First-principles data

Within r²SCAN+rVV10, monoclinic Ge3S5Se (Cm, monoclinic) (biaxial ε∥ = +2%, (001) plane) (remark: without LO-TO splitting) is found to have a highest optical phonon frequency at Γ of 383 cm-1.